## monoclinic SnGe2O6 (space group C2, #5)
DFT (r2SCAN) results
G_VRH: 16.17 GPa
isotropic Young's modulus in the Voigt–Reuss–Hill (VRH) scheme: 41.46 GPa
Poisson's ratio from the Hill-averaged bulk and shear moduli: 0.282
longitudinal acoustic velocity (polycrystalline average): 3.434 km s⁻¹
vt (polycrystal): 1.893 km s⁻¹
elastic-constant Debye temperature TD: 256.3 K

## AlB2-type CrB2 (space group P6/mmm), neutral Cr vacancy, 24-atom cell
DFT (r2SCAN) results
DOS near EF (about ±0.4 eV): 0.458 states/eV per atom
spin polarisation of the electronic states near the Fermi level: 9.02 %
total spin magnetic moment of the cell: 3.551 Bohr magnetons
largest atomic spin magnetic moment: 2.109 Bohr magnetons

## β-platinum diiodide, (001) face, 13.6 Å film
DFT (PBEsol) results
IP: 5.78 eV

## hexagonal CoNi (space group P-6m2, #187), Au-for-Co substitution, 1 in 18
DFT (PBEsol) results
remark: doubtful
ΔE_sub: 0.83 eV

## NbNBr (space group P3m1), sheet, 1 layer
PBE+D3(BJ) results
DOS near EF (about ±0.2 eV): 1.319 states/eV per atom

## hexagonal ordered AlTe0.5Se0.5 (space group P-6m2, #187)
PBE+D3(BJ) results
enthalpy of formation: -0.44 eV per atom

## Mg2CdZn3O6 (space group R3)
DFT (PBEsol) results
mass density: 5.043 g/cm3
average nearest-neighbor distance ⟨dNN⟩: 1.982 angstrom
a-axis lattice constant: 5.737 angstrom
c-axis lattice parameter: 15.71 angstrom
mean Mg–neighbor distance (4 nearest neighbors): 1.961 angstrom
mean Cd–neighbor distance (4 nearest neighbors): 2.167 angstrom

## zinc-blende indium bismuthide, (110) face, 14.5 Å film
PW91 results
theoretical VBM–CBM gap: 0.00 eV

## CrTaO4 (space group I41md), (110) surface, 4.7 Å film
DFT (PBEsol) results
E_vac − E_CBM: 5.03 eV

## hexagonal PdNi (space group P-6m2, #187), Co-for-Ni substitution, 1 in 18
DFT (PBEsol) results
ΔE_sub: -0.04 eV

## trigonal zirconium ditelluride (ZrTe2) (space group P-3m1, #164)
DFT-LDA results
average volume per atom: 28.5 Å^3/atom

## ZrLi (space group P4/nmm), (100) surface, 4.5 Å film
DFT (r2SCAN) results
remark: doubtful: it includes the strain energy of another functional's geometry
surface energy per unit area: 1.28 J/m2

## monoclinic ordered YSc0.5In0.5N2 (space group C2/m, #12), Sn-for-In substitution, 1 in 4
DFT (PBE) results
theoretical width of the largest electronic gap close to EF: 0.871 eV
theoretical energy separation between the highest filled and lowest empty states: 0.000 eV

## triclinic ordered Sn0.5Ge0.5P2O7 (space group P1, #1), Si-for-P substitution (site 3 of 4), 25% Si
DFT (PBE) results
total spin magnetic moment of the cell: 1 Bohr magnetons
largest atomic spin magnetic moment: 0.219 Bohr magnetons

## In3GaP2As2 (space group Pmm2)
DFT (PBE) results
theoretical width of the largest electronic gap close to EF: 0.373 eV
theoretical energy separation between the highest filled and lowest empty states: 0.373 eV

## carobbiite (potassium fluoride)
HSE06@PBE results
theoretical lowest direct bandgap: 8.088 eV
lab value: band gap = 10.8 eV (rock salt, mostly low-temperature values)